## Cu2NiSn intermetallic in No. 123
PBEsol results
B_0: 153 GPa